crystal, symmetry, case, theory, remark, bulk modulus [GPa], lab value
CsPo, "P63/mmc, #194", -, PBEsol, -, 15, -
Ca3AsBrCl2, "P4/mmm, #123", constrained to the Ca3PBrCl2 lattice, BEEF-vdW, -, 41, -
ScLaSe3, "P21/m, #11", -, PBEsol, -, 51, -
Pt3Se2, R32, -, HSE06, -, 129, -
L12 LaPd3, "Pm-3m, #221", -, PBEsol, "doubtful: differences from other cells or methods may come from unequal k-meshes, smearings or other settings", 131, -
NiAuAg4, "P4/mmm, #123", -, PET-OMat-S (machine-learned potential), -, 79, -
Ti5Nb, "Amm2, #38", -, SevenNet-0 (machine-learned potential), doubtful, 114, -
Br (bromine), "Immm, #71", -, rVV10, -, 27, "Br2 (solid, Cmce): bulk modulus = 13.3 GPa (pressure derivative assumed 5.2, diamond-anvil XRD)"
ZrTaAl, P63/mmc, -, PET-OMAD-S (machine-learned potential), -, 129, -
TaTi2Mo13, "P4/mmm, #123", -, PBEsol, -, 253, -
K2PbCl4, C2/m, -, PET-OMat-S (machine-learned potential), -, 15, -
WCrO6, P4/nmm, -, PET-OMAD-S (machine-learned potential), -, 56, -
La2AgAs2O, C2/m, -, SevenNet-0 (machine-learned potential), doubtful: it relaxed to a cell whose proportions differ from the given one's by over 8%, 65, -
PuIn2, "P6/mmm, #191", -, PBEsol, not the ground state, 59, -
Mn2Ir4InAl, "P4/mmm, #123", -, rVV10, -, 203, -
YNi2Cd, P63/mmc, -, PET-OMat-S (machine-learned potential), -, 95, -
Ba3SrRh2O9, "P-3m1, #164", -, PET-OMat-S (machine-learned potential), -, 83, -
Na2BePbP2, "P3m1, #156", -, N12, -, 38, -
Pt2Ag3, "I4/mmm, #139", constrained to the Pt2Pd3 lattice, MACE-MPA-0 (machine-learned potential), -, 220, -
Ba2Mg2As2O, I4/mmm, -, MACE-MPA-0 (machine-learned potential), -, 34, -
C14H4F6N4, "P-1, #2", -, HSE06+D3(BJ), -, 10, -
CdGePBi, "I212121, #24", -, PET-OMat-S (machine-learned potential), -, 43, -
LaInGeN2O2, P3m1, -, MACE-MPA-0 (machine-learned potential), doubtful: the cell is unstable against strain in DFT, 105, -
BaPtP6, "C2/m, #12", -, PET-OMat-S (machine-learned potential), -, 45, -
Co2CuPtTi2Si6, Pm, -, MACE-MPA-0 (machine-learned potential), -, 113, -
SnPtS4, "P3m1, #156", -, r2SCAN+rVV10, -, 43, -
La2TaNbO8, "C2, #5", -, PBEsol, -, 136, -
CsNaCd2P2, "P4mm, #99", -, PBEsol, -, 26, -
Mg3La4Ge, P4/mmm, -, PET-OMAD-S (machine-learned potential), -, 39, -
Y3Au2Al7, R-3m, -, PET-MAD-S 1.6 (machine-learned potential), -, 86, -
Sc4MnRu, "Pmmn, #59", -, PET-OMat-S (machine-learned potential), -, 67, -
Ti3IrPt2Si3, "P3m1, #156", -, MACE-MPA-0 (machine-learned potential), -, 137, -